When SrLaRh2O6 (Pmn21) is calculated with DFT (r2SCAN), the abs(C_Q) for La is 53.8 MHz, the position of the highest-frequency peak in the lanthanum NQR spectrum is 11.1 MHz, the V_zz(Rh) is 4.70 ×10²¹ V/m² and the Rh quadrupolar asymmetry parameter η_Q is 0.56.